crystal, system, functional, remark, "d_Ru-H (new bond, product state) [angstrom]"
"amorphous WO3 with 4.1 OH per nm² (a model of tungsten's native oxide), carrying the product of O-H* + Ru(dmbd)(CO)3 → O-Ru(CO)3(dmbd·H)*", "reaction Ru(CO)3(dmbd·H)* + H2 → Ru(CO)2(dmbd·H)(H2)* + CO, 1.46 nm² supercell", r2SCAN+rVV10, one patch of a glass that a learned potential made, 1.82